Simulation summary

[PET-OMat-S (machine-learned potential)] Sc2In3 (P4/m), neutral In-on-Sc antisite, 30-atom cell, Sc-rich: formation energy = 1.93 eV
[HSE06] Fe1 La2 Li1 O6 (R-3, No. 148), neutral native Li interstitial, 40 atoms per supercell, pure elements as reference (remark: not the ground state; doubtful: it includes the strain energy of another functional's geometry): formation energy = -0.76 eV
[PET-MAD-S 1.6 (machine-learned potential)] C1 Ge5 Si4 (Imm2, No. 44), neutral vacant Si site (site 2 of 4), 50 atoms per supercell, pure elements as reference: formation energy = 3.10 eV
[r2SCAN+SOC] Ir5 Mg1 Mo4 (P4/mmm, No. 123), neutral vacant Mg site, 40 atoms per supercell, pure elements as reference (remark: doubtful: it includes the strain energy of another functional's geometry): formation energy = 2.69 eV
[optB86b-vdW] La1 Mg1 Pd2 (R-3m, No. 166), neutral vacant La site, 64 atoms per supercell, pure elements as reference (remark: doubtful: it includes the strain energy of another functional's geometry): formation energy = 4.01 eV
[SevenNet-l3i5 (machine-learned potential)] rhombohedral gallium fluoride, neutral vacant F site, F-rich case, periodic cell with 32 atoms: formation energy = 4.62 eV
[HSE06] Se3 Ta1 Te1 W1 (Imm2, No. 44), neutral Cu interstitial, 24 atoms per supercell, pure elements as reference (remark: doubtful: it includes the strain energy of another functional's geometry): formation energy = -0.20 eV
[PBEsol] Lu1 Na1 O8 Pd6 (Pm-3, No. 200), neutral vacant Pd site, 32 atoms per supercell, pure elements as reference: formation energy = 1.18 eV
[MACE-MPA-0 (machine-learned potential)] Cd5S2Se3 (C2), neutral O interstitial, 40-atom cell, from the pure elements: formation energy = -0.23 eV
[r2SCAN+rVV10] Fe3 Hf2 Sn1 (P6_3/mmc, No. 194), neutral vacant Sn site, 36 atoms per supercell, pure elements as reference: formation energy = 3.35 eV
[LAK] Cd2 Hg1 Mg1 Te4 (Pm, No. 6), neutral native Mg interstitial, 32 atoms per supercell, pure elements as reference (remark: doubtful: it includes the strain energy of another functional's geometry): formation energy = -0.05 eV
[PBEsol] Fe4 Pd1 Pt3 (P4/mmm, No. 123), neutral H interstitial, 32 atoms per supercell, pure elements as reference: formation energy = -0.04 eV